First-principles data

compound & symmetry & case & functional & thermoelectric power from AMSET for 10¹⁹ electrons/cm³ at 600 K [μV K⁻¹] \\
\hline
hexagonal SrAgSb & P6$_{3}$/mmc, hexagonal & temperature: 600, bands: hse06, carriers: electrons, doping: 19 & AMSET without the carriers' screening of phonons (r2SCAN's bands fitted to HSE06's, with spin-orbit coupling) & -354 \\
orthorhombic Cs$_{2}$AuBi & Cmcm, orthorhombic & temperature: 600, carriers: electrons, doping: 19 & AMSET in r2SCAN with spin-orbit coupling & -430 \\